{"formula": "Ta2Ru3VN6", "sg": "P-6m2, no. 187", "xc": "PBEsol", "formation energy [eV/atom]": -0.12}
{"formula": "CaAgSb", "sg": "P63mc, no. 186", "xc": "PET-OMAD-S (machine-learned potential)", "formation energy [eV/atom]": -0.73}